Simulation summary

| Formula | Space group | Case | Theory | Remark | Result |
|---|---|---|---|---|---|
| H₂O₂* on CH₃C-precovered Rh(111), 6.0 CH₃C nm⁻² | - | 1.01 nm² cell | rev-vdW-DF2 | - | net adsorbate charge (Bader partitioning of the electron density) -0.09 e; ΔΦ (after minus before adsorption) 0.24 eV; highest-frequency harmonic mode of the adsorbate 3294 cm⁻¹ |
| adsorbed HfF₄ on bare Ru(0001) | - | coverage 0.99 per nm², intact | rev-vdW-DF2 | the same calculation in r2SCAN+rVV10 missed its lab check | adsorption energy E_ads (negative = exothermic) -0.94 eV |
| gaseous ZrH4⁻ | - | doublet, anion of: zirconium tetrahydride | ωB97X-D3(BJ) | - | Hirshfeld charge on Zr 0.09 e; per-atom H Hirshfeld charge -0.27 e; Zr Hirshfeld spin population 0.93; Hirshfeld spin population on each H atom 0.02 |
| gaseous OsI3 | - | name: osmium triiodide | PBE0-D3(BJ)//ωB97X-D3(BJ) | - | sextet–quartet electronic energy gap, E(sextet) − E(quartet) 0.27 eV; relative electronic energy of the doublet state (quartet = 0) 0.51 eV |
| cleavage of the Si–Ge bond by HF in water for the SiH(GeH₃)F-GeH₃ cluster model of SiGe | - | 3 further explicit waters, etchant at 1 mol/L, associative path | r2SCAN-D4/SMD//B3LYP-D4 | this method missed its lab check; ωB97M-V's barriers for Ge and SiGe are far above those from measured etch rates | Gibbs free energy barrier at 25 °C (largest rise from the reactants or any preceding minimum) 81.2 kJ/mol; log10 of the reaction rate per bond in 1/s from the Eyring equation at 25 °C with 1 M etchant -1.4 |
| third intermediate in the aqueous cleavage of the Si-N bond of SiCl(OH)2-NHSiH3 (a cluster model of nitride with leftover Cl) by water | - | 3 further explicit waters, in pure water, associative path; at this point: adduct | ωB97M-V/SMD//B3LYP-D4 | - | Si-N WBO (bond to leaving group) 0.48; intrinsic atomic orbital partial charge on the central silicon atom 1.77 e; net atomic charge of the leaving N from IAO population analysis -0.95 e |
| intermetallic TiAl | P4/mmm | freestanding [110]-oriented nanowire, 0.47 nm in diameter,, indices of the four-atom cell, 3 atoms per repeat, as Al2Ti | PBEsol on rescaled r2SCAN geometries | the relaxation wasn't fully converged | maximum atomic magnetic moment 1.17 μ_B; min. on-site moment μ_min (negative if antiparallel to μ_max) 0.03 μ_B; net total of the atom-resolved magnetic moments (3-atom cell) 1.23 μ_B |
| the reaction Al(CH3)Br* → AlBr* + CH3* on Mo(111) | - | - | rev-vdW-DF2 | this method missed its lab check | activation energy from the adsorbed reactant 0.41 eV |
| H₂O₂ on β-Si₃N₄(0001) with 6.0 F and 6.0 NH per nm² | - | coverage 0.67 per nm², intact | HSE06-D3//r2SCAN+rVV10 | not checked against measurements | adsorption energy E_ads (negative = exothermic) -0.49 eV |
| SiHF₃* → SiHF₂* + F* on the Si-terminated NiSi₂(111) surface | - | - | rev-vdW-DF2 | not checked against measurements | reaction energy relative to isolated adsorbed species, without coadsorbate interactions -0.45 eV |
| first intermediate in the aqueous cleavage of the Si-N bond of SiF3-N(SiH3)2 (a cluster model of silicon nitride) by water (helped by F⁻) | - | 3 further explicit waters, etchant at 1 mol/L, associative path; at this point: adduct | ωB97M-V/SMD//B3LYP-D4 | - | Si-N WBO (bond to leaving group) 0.73; intrinsic atomic orbital partial charge on the central silicon atom 1.99 e; net atomic charge of the leaving N from IAO population analysis -1.34 e |
| intermetallic LuRu | Pm-3m | - | DFT-PBEsol | not checked against measurements | electron-phonon coupling strength λ 0.435; λ_tr 0.438; logarithmic mean phonon energy, ω_log 13.5 meV |
| clean a-InGaZnO₄ | - | etch step *In + *OH + HBr(g) → *In-Br + H2O(g) (HBr turning OH into H2O, with its Br going to In; once the site has reacted with 1 HBr), 1.16 nm² cell | HSE06-D3(BJ)//r2SCAN+rVV10 | not checked against measurements; one patch of a glass that a learned potential made; other bonds change too; the reference surface relaxed to a lower form | reaction energy ΔE = E(separated products) − E(separated reactants) -0.46 eV; final-state energy before desorption, relative to the separated reactants -1.69 eV; E_des(product) 1.24 eV |
| interstitial H near the interface of SiO₂ on the polar faces of GaN | - | 2.2 Å into the GaN from interface 2, the N face, (000-1), of GaN against SiO2, bonded to 1 N at charge +1, bonded to 3 Ga at charge -1 | HISS | one site in one model; a metastable level in HSE06; the same calculation in HSE06 missed its lab check | thermodynamic charge transition level ε(0/-1) referenced to the GaN valence band maximum 2.05 eV |
| amorphous SiO₂ with 4.1 OH/nm² | - | band of the Si-C stretch of CH2 bonded to C and Si (mixed with the skeletal bend at Si bonded to C, two Cl and O; one mode per cell) at the reacting site after the step O-H* + Si(nPr)Cl3 → O-Si(nPr)Cl2* + HCl, 1.5 nm² cell | rev-vdW-DF2 | not checked against measurements; one small patch, and a learned potential made the glass; the product may have lower forms | out-of-plane IR intensity per cell 2.2 km/mol |
| intermetallic CuAl₂ | I4/mcm | freestanding [110]-oriented nanowire, 0.95 nm in diameter,, 42 atoms per repeat, as Al28Cu14 | DFT-r2SCAN | this method missed its lab check on elements' work functions | electron work function 4.24 eV |
| amorphous Ga-Zn oxide (Ga:Zn = 2:1) | - | O atom (bonded to 3 Zn; 2.89 Å from the defect) at an O vacancy holding one H (charge +1; as H on metal; the missing O was bonded to 2 Ga and 2 Zn; nearest metals Ga at 1.8 Å, Zn at 2.1 Å, Ga at 2.4 Å, Zn at 2.6 Å and Ga at 3.4 Å) | HSE06 on r2SCAN geometries | such values missed their lab check; a learned potential made the glass | ¹⁷O quadrupolar coupling constant C_Q 5.16 MHz |
| gas-phase dissociative ionization e⁻ + SiHMeCl2 → SiHMeCl⁺ + Cl + 2 e⁻ | - | - | CCSD(T)//ωB97X-D3(BJ) | not checked against measurements | thermodynamic energy threshold E_thr at 0 K 12.07 eV |
| amorphous mixed oxide of indium, gallium and zinc in the atomic proportions 2:2:1 | - | O atom (bonded to 1 In and 2 Zn at 1.87 to 2.02 Å), defect-free, quenched sample 1 | HSE06 on r2SCAN geometries | such values missed their lab check; a learned potential made the glass | ¹⁷O quadrupolar coupling constant C_Q 5.82 MHz |
| the gas-phase dissociation Ti(NMe2) → Ti + NMe2 | - | - | PBE0-D3(BJ)//ωB97X-D3(BJ) | not checked against measurements; a ground state's spin is unsure | 0 K bond dissociation energy 3.10 eV |
| decomposition of adsorbed Co(CH₃NC(CH₂)NCH₃) to an adsorbed Co atom and adsorbed CH₃NC(CH₂)NCH₃ on the Si-terminated (111) surface of CoSi₂ | - | - | r2SCAN+rVV10//rev-vdW-DF2 | the same calculation in rev-vdW-DF2 missed its lab check; no saddle was found on the path | top of the proposed energy profile, referenced to the adsorbed reactant 0.06 eV |
| gaseous Al(vinyl) | - | name: vinylaluminium | ωB97M-V//ωB97X-D3(BJ) | more diffuse functions might bind the anion more; the ion is at best metastable | proportion of Al 3p character in the extra electron's orbital in the optimised anion structure 83 %; proportion of C 2p character in the extra electron's orbital in the optimised anion structure 16 %; r_rms of the extra electron's orbital in the relaxed anion 2.9 Å |
| gaseous tris(diethylamido)gallium (Ga(NEt2)3) | - | C atom (bonded to 3 H and C; one of 6 alike), isolated molecule | r2SCAN on r2SCAN+rVV10 geometries | - | ground-state q_Bader(C) -0.02 e; Bader charge on core-ionised C, counting the hole's positive charge -1.09 e; initial-state ΔBE(C 1s) range across like atoms (max − min) 0.11 eV |
| dissociative electron attachment to gas-phase Ni(PF₃)₄ forming PF₃⁻ and Ni(PF₃)₃ | - | - | PBE0-D3(BJ)//ωB97X-D3(BJ) | not checked against measurements | thermodynamic energy threshold E_thr at 0 K 1.78 eV |
| hydroxylated monoclinic HfO₂ (-111) facet with 2.3 terminal OH and 2.3 μ-OH groups per nm² | - | surface O atom (bonded to 2 H and Hf; donating an H bond to O; 0.1 Å above the adsorbate-free surface's top heavy atom) beside reacted hexafluoroacetylacetone (enol) (split into C5HF6O2 (on Hf) and H (on O)), coverage 0.76 per nm² | r2SCAN on r2SCAN+rVV10 geometries | other products may be lower | ground-state q_Bader(O) -1.33 e; Bader charge on core-ionised O, counting the hole's positive charge -0.87 e |
| TaB | Cmcm | - | r2SCAN+rVV10//rev-vdW-DF2 | not checked against measurements | free energy of formation at 200 °C from harmonic phonons -0.886 eV per atom; free energy of formation at 300 °C from harmonic phonons -0.882 eV per atom; free energy of formation at 400 °C from harmonic phonons -0.878 eV per atom |
| amorphous Ga2O3 | - | Ga atom (with a share of the trapped electrons; neighbours O at 1.84, 1.89 and 1.94 Å; nearest metal Ga at 2.46 Å; 1.8 Å from the defect) at an O vacancy holding one H (charge -1; as H on metal; the missing O was bonded to 3 Ga; nearest metals Ga at 1.3 Å, Ga at 1.8 Å, Ga at 2.5 Å, Ga at 3.0 Å and Ga at 3.1 Å) | LAK on r2SCAN geometries | such values missed their lab check; a learned potential made the glass; metals trap two of the electrons, and in HSE06 such forms are almost never as stable as charge +1 | ⁷¹Ga quadrupolar coupling constant C_Q -32.8 MHz; quadrupole asymmetry parameter η 0.17 |
| P-substituted SiGe (F-43m, 1.56% P occupancy on the Si site, 3.7×10²⁰ cm⁻³) | - | ordered alloy, periodic array of neutral dopants, at the undoped r2SCAN lattice | DFT-r2SCAN | not checked against measurements | SOC correction to E_F − E_C in a rigid-band model of the pristine host at equal electron density 0.000 eV |
| O-vacancy defect with both H and F introduced, close to the am-SiO₂/am-InGaZnO₄ interface in model 2 | - | 6.6 Å into the amorphous InGaZnO4 from interface 1 | DFT-r2SCAN | one site in one model; shallow levels aren't counted | stable charge state q for any E_F in the a-InGaZnO₄ gap 2 e |
| Si₂ON₂ | Cmc2₁ | Zn-for-Si substitution (ZnSi) | DFT-HSE06 | - | lowest stable defect charge state -2 e |
| Si-I | - | vacancy-Li pair (Va_Si–Liᵢ), net spin 2 μB at charge +1 and 3 μB at charge 0 | DFT-HSE06 | the spin is unsure | configuration-coordinate difference ΔQ between the q = +1 and q = 0 equilibrium geometries 2.86 amu^½ Å; maximum ionic displacement between the +1 and 0 charge states 0.68 Å |
| BF(NH₂)⁺ + F + 2e⁻ channel in electron ionization of gaseous BF₂(NH₂) | - | - | CCSD(T)//ωB97X-D3(BJ) | not checked against measurements | thermodynamic energy threshold E_thr at 0 K 14.51 eV |